First-principles data

## Ti5Co6Ni [Immm], (001) surface, 11.8 Å film
HSE06 hybrid DFT results
remark: doubtful: it includes the strain energy of another functional's geometry
surface energy: 2.57 J/m²

## SrNiIn₄(110) surface [Cmcm], film thickness 8.6 Å
SOGGA results
remark: doubtful: it includes the strain energy of another functional's geometry
surface energy: 0.99 J/m²

## KNaZnSe2 [C2/c], (001) surface, 10.8 Å film
DFT (PBEsol) results
surface energy: 0.27 J/m²

## LaY₄Au₅(110) surface [P4/mmm], film thickness 10.0 Å
DFT (PBEsol) results
surface energy: 1.03 J/m²

## La₆AlTe₂(101̄0) surface [P6̄2m], film thickness 14.9 Å
PET-MAD-S 1.6 (machine-learned potential) results
surface energy: 0.54 J/m²

## Ca2PdCuAl4 [Amm2], (010) surface, 6.2 Å film
DFT (PBEsol) results
surface energy: 1.34 J/m²

## Zr₂InAl(100) surface [I4/mmm], film thickness 6.5 Å
optB88-vdW results
remark: doubtful: it includes the strain energy of another functional's geometry
surface energy: 1.51 J/m²

## ZrRhAg₂(100) surface [I4/mmm], film thickness 5.7 Å
HSE06 hybrid DFT results
remark: doubtful: it includes the strain energy of another functional's geometry
surface energy: 1.80 J/m²

## RaCrS₂(100) surface [P4/nmm], film thickness 9.2 Å
optPBE-vdW results
remark: doubtful: it includes the strain energy of another functional's geometry
surface energy: 0.73 J/m²

## manganese metal(0001) surface [P6₃/mmc], film thickness 9.9 Å
DFT (PBEsol) results
surface energy: 3.03 J/m²

## LuSF(112̄0) surface [R3̄m], film thickness 7.8 Å
PET-OMat-S (machine-learned potential) results
surface energy: 0.66 J/m²

## Ba₂SrCa(110) surface [P4mm], film thickness 13.5 Å
DFT (PBEsol) results
surface energy: 0.40 J/m²

## MgCdZn₃Te₅(112̄0) surface [R3m], film thickness 8.8 Å
vdW-DF2 results
remark: doubtful: it includes the strain energy of another functional's geometry
surface energy: 0.26 J/m²

## LaRuSn₃(100) surface [I4mm], film thickness 9.5 Å
optPBE-vdW results
remark: doubtful: it includes the strain energy of another functional's geometry
surface energy: 0.90 J/m²

## Y₂SiSe(101) surface [I4₁/amd], film thickness 10.3 Å
DFT-LDA results
remark: doubtful: it includes the strain energy of another functional's geometry
surface energy: 1.09 J/m²

## PtNi₂Si₄(112̄0) surface [R3̄m], film thickness 5.5 Å
SCAN+rVV10 results
remark: doubtful: it includes the strain energy of another functional's geometry
surface energy: 1.91 J/m²